Computed values

rev-vdW-DF2 run on dimethylamine adsorbed on an adsorbate-free Cu(111) surface, molecular adsorption, coverage 1.14 nm⁻² finished: min. d(N–Cu), adsorbate N to surface Cu = 2.15 Å